{"compound": "triclinic H2InI3Br2", "space_group": "No. 1", "method": "r2SCAN+D3(BJ)", "mean electron mass [electron masses]": 0.89}
{"compound": "tetragonal Ba3STe2", "space_group": "No. 139", "method": "HSE06 hybrid DFT", "remark": "doubtful", "mean electron mass [electron masses]": 0.38}
{"compound": "LaYO2H2", "space_group": "P-4m2", "system": "1 + 1 superlattice", "method": "SG4", "mean electron mass [electron masses]": 0.60}
{"compound": "orthorhombic K2Li2HfTe4", "space_group": "No. 21", "method": "r2SCAN meta-GGA", "mean electron mass [electron masses]": 1.03}
{"compound": "rhombohedral BaAlGaB2O7", "space_group": "No. 146", "method": "r2SCAN meta-GGA", "mean electron mass [electron masses]": 0.55}
{"compound": "trigonal BaMnZnF6", "space_group": "No. 149", "method": "DFT (PBEsol)", "mean electron mass [electron masses]": 0.53}
{"compound": "Sn2Pb2S2TeSe", "space_group": "Pm", "method": "DFT-LDA", "mean electron mass [electron masses]": 0.23}
{"compound": "trigonal In3GaAl2N6", "space_group": "No. 156", "method": "optPBE-vdW", "mean electron mass [electron masses]": 0.10}
{"compound": "cubic NaAg3HfS4", "space_group": "No. 215", "method": "TASK", "mean electron mass [electron masses]": 0.38}
{"compound": "SbSeS", "space_group": "Cm", "method": "r2SCAN+D3(BJ)", "mean electron mass [electron masses]": 0.28}
{"compound": "monoclinic Cs4KNaAt6", "space_group": "No. 12", "method": "DFT (PBEsol)", "mean electron mass [electron masses]": 0.27}
{"compound": "Rb2AuI", "space_group": "R-3m", "method": "SG4", "remark": "doubtful", "mean electron mass [electron masses]": 0.51}